formula & symmetry & case & functional & remark & result & observed \\
\hline
Au & Im-3m & (111) surface, 13.1 Å film & PBE+D3 & doubtful: it includes the strain energy of another functional's geometry & surface energy σ 1.63 J m⁻² & Au (Fm-3m): mean surface energy = 1.4 J/m² (solid-vapor) \\
zinc oxide (ZnO) & - & (10$\bar{1}$0)-oriented film, about 8 Å thick & AM05 & - & VBM depth below vacuum 5.90 eV & - \\
NiCuZn2 & Pmmm & Co substituting for Cu, under -2.4% of biaxial strain in the (010) plane ({001} on the underlying tetragonal axes), 25% Co & DFT (PBEsol) & doubtful: the average over energy may be far from the value at the Fermi level itself, and can even change the other way & DOS near E$_{F}$ (about ±0.4 eV) 0.426 states/eV per atom & - \\
lead germanide (PbGe$_{7}$) & #25 & neutral Pb antisite on the Ge site (site 4 of 5), 32-atom cell & r2SCAN meta-GGA & - & average displacement of first-nearest-neighbor atoms away from the defect site 0.175 Å; maximum atomic displacement in the host lattice 0.192 Å & - \\
hafnium molybdenum nitride (HfMoN$_{2}$) & #187 & (11$\bar{2}$0) facet, 4.5 Å film & DFT (PBEsol) & - & DOS near E$_{F}$ (about ±0.2 eV) 0.578 states/eV per atom & - \\
Ga3 S4 Sb1 & #139 & As replacing Sb, 1 in 4 & DFT (PBE) & - & lattice constant a 5.438 Å; c-axis lattice parameter 10.95 Å; mean dopant–neighbour distance over the 6 closest atoms 2.678 Å; relative change in volume per atom -0.995 % & - \\
hafnium titanium oxide (HfTiO$_{4}$) & #31 & neutral Ti-site vacancy, 24-atom cell & DFT (PBE) & - & net spin magnetization integrated over the cell 2 μ_B; largest on-site spin moment 0.703 μ_B & - \\
lithium titanium oxide (LiTiO$_{2}$) & #123 & (110) facet, 10.5 Å film & DFT (PBE) & - & average distance from each atom to its closest neighbor 1.989 Å; film thickness (nucleus to nucleus) 8.518 Å; shortest interatomic contact 1.981 Å & - \\
Li7Sn2 & Cmmm & (100) surface, 9.7 Å film & DFT (PBEsol) & - & computed E$_{g}$ 0.00 eV & - \\
SnGeO4 & P2/c & (001) surface, 5.1 Å film & DFT (PBE) & - & surface energy σ 0.87 J m⁻² & - \\
CsCl-type CsI & - & neutral I-site vacancy, 32-atom cell, Cs-rich & PET-OMat-S+D3(BJ) (machine-learned potential) & - & energy of formation 0.07 eV & - \\
tetragonal LaC$_{2}$(001) surface & - & 6.6 Å film & DFT (PBE) & - & average distance from each atom to its closest neighbor 1.698 Å; film thickness (nucleus to nucleus) 4.474 Å; shortest interatomic contact 1.296 Å & - \\
BiSb3Te6 & Pm & sheet, 2 layers & PBE+D3(BJ) & - & electron affinity χ 4.32 eV & - \\
Cu-Ni-Sn compound Cu$_{2}$NiSn & #11 & (010) facet, 4.3 Å film & DFT (PBEsol) & - & DOS near E$_{F}$ (about ±0.2 eV) 0.629 states/eV per atom & - \\
Cu3RhCo2Al6 & Cmmm & - & vdW-DF2 & - & average volume per atom 13.5 A^3/atom & - \\
gallium antimonide (GaSb) & - & (110)-oriented film, about 13 Å thick, with As for the outermost Sb & DFT (PBE) & - & average distance from each atom to its closest neighbor 2.604 Å; thickness excluding van der Waals radii 11.03 Å; nearest-neighbour distance from a substitution site to the rest of the slab 2.502 Å & - \\